DFT results

[PBE0@PBE] GeP, two-dimensional structure, -0.5% biaxial strain in its plane: electron affinity = 3.31 eV
[GFN1-xTB (tight binding)] In2PAs (P-4m2): energy relative to the Cm structure = -2.55 meV/atom